Computed values

formula	symmetry	case	theory	surface energy [J/m²]
In2SeS	Pmn21	(100) surface, 10.1 Å film	HSE06	0.51